Q: What does r2SCAN meta-GGA give for a Ga atom (bonded to 4 O; 2.17 Å from the defect) at an O vacancy (charge +2; the missing O was bonded to 2 Ga and 1 Zn; nearest metals Zn at 1.8 Å, Ga at 2.2 Å, Ga at 2.3 Å, Zn at 2.9 Å and Zn at 3.4 Å) in InGaZnO₄ in the amorphous state (remark: such values missed their lab check; a learned potential made the glass)?
A: The ⁷¹Ga quadrupole coupling constant (C_Q) is 8.2 MHz and the ηQ is 0.48.

Q: What does r2SCAN meta-GGA give for a Ga dopant on a Si site next to a C dopant on an O site in low quartz (SiO₂) (charge -1, C1 symmetry, local vibrational mode: the only one, mainly a stretch of Si-C, in a phonon gap) (remark: its lab check passed, but had no case like this)?
A: The Δω_harm (¹²C→¹³C at defect C) is -27.2 cm⁻¹.